Simulation summary

Formula; Space group; Case; Theory; Remark; Result; measured
Ta2ZrC3; C2/m; 44% unlike-species pairs, C2/m ordering; PBEsol; -; "density 11.79 g/cm³; mean distance to the nearest neighbour 2.233 Å; lattice constant a 16.55 Å; lattice constant b 3.189 Å; lattice constant c 5.535 Å; β of the conventional cell 109.4 °"; -
GaTaP; P-62m; +1% uniaxial strain parallel to [0001]; PBE; -; volume 16 Å³/atom; -
SnHfSe4; -; nanosheet, in the HfSnS4 lattice; LDA (VWN); -; density of states within about 0.2 eV of the Fermi level 0.204 states/eV per atom; -
gamma-gallium selenide; -; +1.5% (0001) biaxial strain, out-of-plane dimension fixed; MACE-MPA-0+D3(BJ) (machine-learned potential); without LO-TO splitting; highest zone-center phonon frequency 284 cm-1; unstrained GaSe (γ, R3m): highest zone-centre phonon 307.4 cm⁻¹ (single crystal, 298 K, A1 mode, Raman scattering)
ZnLi; Pm-3m; -; PBEsol; -; formation energy -0.1 eV/atom; -
Pd2CaGe2; I4/mmm; in the CaCo2Ge2 lattice; LDA; -; density of states within about 0.2 eV of the Fermi level 0.535 states/eV per atom; -
FeOsLi2N6; R-3; -; LDA; -; "density of states within about 0.2 eV of the Fermi level 0.722 states/eV per atom; largest spin moment on one atom 0.204 μB"; -
Zr2HfSiO8; I-4; strained +3% in shear between [001] and [100]; PBE; doubtful; mean electron effective mass 2.91 m_e; -